Q: What does RPBE give for W diffusion along the Σ13 (31-40)[0001] symmetric tilt grain boundary in hcp Ru (remark: the same calculation in r2SCAN missed its lab check)?
A: The migration energy of the W–vacancy pair on Ru sites along [0001] is 1.50 eV, the migration energy of the W–vacancy pair on Ru sites along [57̄20] is 1.57 eV and the barrier to tungsten migration by an interstitial or interstitialcy mechanism along [0001] is 0.78 eV.